DFT results

Q: What does DFT (r2SCAN) give for Cu<sub>2</sub>HgSiSeS<sub>3</sub> in Cm?
A: The shear modulus of elasticity is 29 GPa and the E is 76.9 GPa.